With LAK, we obtain for ordered Hf$_{0.5}$Ti$_{0.5}$TaSi$_{4}$ (Cm) (remark: doubtful: it includes the strain energy of another functional's geometry) a ΔE$_{mix}$ vs. C2/m TiTaSi$_{4}$ and C2/m HfTaSi$_{4}$ of 1.707 meV atom⁻¹.